Simulation summary

compound & symmetry & functional & remark & result \\
\hline
CsK$_2$P (cesium potassium phosphide) & Fm$\bar{3}$m & AM05 & - & volume 33.6 A^3/atom \\
Ge1 Ni2 Si1 & Pmm2 & r2SCAN meta-GGA & - & density of states within about 0.2 eV of the Fermi energy 0.278 states/eV per atom; average electron speed at the Fermi level 6.120 10⁵ m/s; ħω_p (directional average) 5.343 eV; ρ × λ (directional average) 12.97 10⁻¹⁶ Ω m² \\
B1 C1 Hf2 & R$\bar{3}$m & r2SCAN meta-GGA & doubtful: it includes the strain energy of another functional's geometry & enthalpy of formation -0.80 eV per atom \\
silver aluminium oxide (AgAlO$_2$) & P6$_3$/mmc & DFT (PBEsol) & doubtful & hole conductivity effective mass (directional harmonic mean) 2.332 m₀ \\